Simulation summary

According to r2SCAN+rVV10 on rescaled rev-vdW-DF2 geometries, the Zn_Si defect 0.6 Å beneath the Co/Si-terminated (100) surface of CoSi (remark: the same calculation in rev-vdW-DF2 missed its lab check on pure metals; the slab may have a lower magnetic state) has an impurity segregation energy, E(this site) − E(same site type 4.4 Å deep) of -0.13 eV.
According to PBEsol on rescaled r2SCAN geometries (VASP), B_Ga at the (111) CTB in GaAs in F-43m, no. 216 (a rotation twin, charge 0) (remark: not checked against measurements) has a ΔE_seg (site adjacent to the fault plane, nearest position, negative = segregation favored) of 0.041 eV and a minimum segregation energy among sites near the fault, negative if attractive of -0.014 eV.
At the r2SCAN (VASP) level, interstitial Cu at the extrinsic stacking fault on (111) in Si in Fd-3m (charge +1) (remark: not checked against measurements; the reference site may not be converged) shows a ΔE_seg (most stable site in or adjacent to the fault, < 0 if bound) of -0.048 eV.
At the PBEsol on rescaled r2SCAN geometries (VASP) level, P on C's site at the double Shockley stacking fault (6,2) on (0001) in SiC in P63mc (4H polytype, Zhdanov numbers counted towards the Si face, charge +1) (remark: not checked against measurements; uncertain by about 0.01 eV from the potential step across the fault) shows an energy change on moving the guest from a bulk cubic site on its lower-energy side of the polar fault to the site nearest the fault plane (negative if bound) of 0.176 eV and an energy change on moving the guest from a bulk cubic site on its lower-energy side of the polar fault to the lowest-energy site near the fault (negative if bound) of 0.016 eV.
According to BEEF-vdW on rescaled rev-vdW-DF2 geometries, Ni in place of one Si atom 2.1 Å below the Sc-terminated ScSi(010) surface (axes c < a < b) (remark: the same calculation in rev-vdW-DF2 missed its lab check on pure metals; reference state: run without spin, though it may be magnetic) has an impurity segregation energy, E(this site) − E(same site type 5.4 Å deep) of -0.23 eV.
At the BEEF-vdW on rescaled rev-vdW-DF2 geometries level, one Al atom filling a single Ir vacancy 0.6 Å beneath the Si-terminated (011) facet of IrSi (axes b < a < c, Al relaxes off the site) (remark: the same calculation in rev-vdW-DF2 missed its lab check on pure metals; reference state: a whole plane shifted sideways, so it may depend on the slab's size) shows an impurity segregation energy, E(this site) − E(same site type 3.5 Å deep) of 0.19 eV.
At the PBEsol on r2SCAN geometries level, iron on the molybdenum sublattice at the (110) stacking fault in MoSi2 in I4/mmm, no. 139 (with a shift of 1/4[1-11]) (remark: not checked against measurements; this method finds another magnetic state) shows a ΔE_seg (site adjacent to the fault plane, nearest position, negative = segregation favored) of 0.082 eV and a minimum segregation energy among sites near the fault, negative if attractive of 0.005 eV.
At the DFT (r2SCAN) level, Si on N's site at the prismatic stacking fault on (11-20) in GaN in P63mc (with a shift of 1/2[1-101], charge -1) (remark: not checked against measurements) shows a ΔE_seg (site adjacent to the fault plane, nearest position, negative = segregation favored) of -0.514 eV.
According to PBEsol on r2SCAN geometries, Be_Ga at the (111) intrinsic stacking fault in GaSb in F-43m, no. 216 (charge -1) (remark: not checked against measurements) has a dopant segregation energy at the site closest to the fault plane, taken from the side of the polar fault with the lower dopant energy, negative values meaning segregation is favored of 0.047 eV and a dopant segregation energy at the most favorable site near the fault, taken from the side of the polar fault with the lower dopant energy, negative values meaning segregation is favored of 0.013 eV.
At the PBEsol on rescaled r2SCAN geometries (VASP) level, Ti_Ru at the (111) intrinsic stacking fault in Ru in Fm-3m, no. 225 (remark: not checked against measurements) shows a ΔE_seg (site adjacent to the fault plane, nearest position, negative = segregation favored) of 0.135 eV and a minimum segregation energy among sites near the fault, negative if attractive of -0.066 eV.
At the PBEsol on r2SCAN geometries level, platinum on the copper sublattice at the γ_us configuration for (110) slip by 1/2[1-10] in Cu in Fm-3m, no. 225 (remark: not checked against measurements) shows a ΔE_seg (site adjacent to the fault plane, nearest position, negative = segregation favored) of 0.176 eV and a minimum segregation energy among sites near the fault, negative if attractive of 0.003 eV.
According to DFT (r2SCAN), Y_W at the (112) CTB in W in Im-3m, no. 229 (remark: not checked against measurements; the reference site may not be converged) has a ΔE_seg (site adjacent to the fault plane, nearest position, negative = segregation favored) of -0.267 eV and a minimum segregation energy among sites near the fault, negative if attractive of -0.335 eV.
At the rev-vdW-DF2 level, the S_Al defect in the topmost plane of the Al-terminated (110) surface of Al3Ti (remark: this method missed its lab check on pure metals; reference state: not fully relaxed) shows an impurity segregation energy, E(this site) − E(same site type 5.4 Å deep) of -1.17 eV.
According to DFT (r2SCAN), Sc on Zn's site at the prismatic stacking fault on (11-20) in ZnO in P63mc (with a shift of 1/2[1-101], charge +1) (remark: not checked against measurements) has a ΔE_seg (site adjacent to the fault plane, nearest position, negative = segregation favored) of 0.007 eV and a minimum segregation energy among sites near the fault, negative if attractive of -0.052 eV.
At the PBEsol on rescaled r2SCAN geometries (VASP) level, Sb on Ge's site at the coherent twin boundary on (111) in Ge in Fd-3m (charge 0, with its carrier, as in a heavily doped crystal) (remark: not checked against measurements) shows a ΔE_seg (site adjacent to the fault plane, nearest position, negative = segregation favored) of -0.052 eV.
At the HSE06 on r2SCAN geometries level, S_Se at the (111) intrinsic stacking fault in ZnSe in F-43m, no. 216 (charge 0) (remark: not checked against measurements) shows a ΔE_seg (site adjacent to the fault plane, nearest position, negative = segregation favored) of 0.001 eV and a minimum segregation energy among sites near the fault, negative if attractive of 0.001 eV.